First-principles data

[PET-MAD-S 1.6 (machine-learned potential)] stannite Cu2CdSiTe4 [I-42m], -3% uniaxial strain along [100] (remark: without LO-TO splitting): ω_max(Γ) = 347 cm^-1
[PET-MAD-S 1.6+D3(BJ) (machine-learned potential)] Mg2Cd2HgSeTe4 [Cm], -3% biaxial strain in the (010) plane (remark: without LO-TO splitting): ω_max(Γ) = 301 cm^-1